## Ca3Rh2In2 [Pbcm]
r2SCAN results
formation energy: -0.58 eV/atom

## Ba5Ca4 [I4/mmm]
r2SCAN results
formation energy: 0.03 eV/atom

## Ni12Al3Sb [P4/mmm]
r2SCAN results
formation energy: -0.34 eV/atom

## NbOTe4Cl4 [P-1]
r2SCAN+rVV10 results
formation energy: -1.09 eV/atom

## Sr2AgZn3Sn4 [P-4m2]
r2SCAN results
formation energy: -0.39 eV/atom

## Li2MgTiO4 [I-4m2]
r2SCAN results
formation energy: -2.87 eV/atom

## Y6NiBi2 [P-62m]
r2SCAN+rVV10 results
formation energy: -0.62 eV/atom

## RbMgScTe3 [P21/m]
r2SCAN+rVV10 results
formation energy: -1.31 eV/atom

## Li6Be3(BO3)4 [P-1]
r2SCAN results
formation energy: -2.63 eV/atom

## Hf6PtSn2 [P-62m]
r2SCAN results
formation energy: -0.56 eV/atom

## CrAmS3 [Pnma]
r2SCAN results
formation energy: -1.51 eV/atom

## Ba2Mg3InGe4 [P-4m2]
r2SCAN results
formation energy: -0.51 eV/atom

## Ba12InGa5 [C2/m]
r2SCAN results
formation energy: -0.32 eV/atom

## Ba2VN3 [Cmcm]
r2SCAN results
formation energy: -1.23 eV/atom

## Ce3ZnAlS7 [P63]
r2SCAN results
formation energy: -1.94 eV/atom

## Ti3Fe4Ge4 [Immm]
r2SCAN results
formation energy: -0.33 eV/atom